With RPBE//r2SCAN+rVV10, we obtain for the reaction 1/2 O2(g) → O(surface) on O-adsorbed Nb(110) (θ = 26.1 O/nm², initially adsorbate-free surface) (cell area 0.92 nm²) (remark: r2SCAN+rVV10 missed its lab check; a rebuilt layer, which a real surface needn't reach) a mean reaction energy (from zero up to this coverage) of -3.79 eV and a mean reaction energy (from 19.5 per nm² up to this coverage) of -3.20 eV.

Calculations on the reaction O(g) → O(surface) on initially bare ZrN(100), after adsorbing 1.2 O per nm² (0.84 nm² cell) with r2SCAN+rVV10 (remark: not checked against measurements; a rebuilt layer, which a real surface needn't reach) yield a mean reaction energy (from zero up to this coverage) of -6.47 eV.

With rev-vdW-DF2//r2SCAN+rVV10, we obtain for the reaction H2S(g) → S(surface) + H2(g) on CoSi$_2$(111) (Si/Co/Si trilayer termination) + 12.8 S/nm² (adsorbed on the bare surface) (cell area 1.10 nm²) (remark: not checked against measurements; a rebuilt layer, which a real surface needn't reach) a mean reaction energy (from zero up to this coverage) of -0.90 eV.

With HSE06//r2SCAN+rVV10, we obtain for the reaction OH(surface) + HBr(g) → Br(surface) + H2O(g) on GaN(10$\bar{1}$0) terminated by one OH per top Ga and one H per top N, after OH→Br substitution of 4.1 per nm² (cell area 0.99 nm²) (remark: not checked against measurements) a mean reaction energy (from zero up to this coverage) of -0.51 eV and a mean reaction energy (from 2.0 per nm² up to this coverage) of -0.40 eV.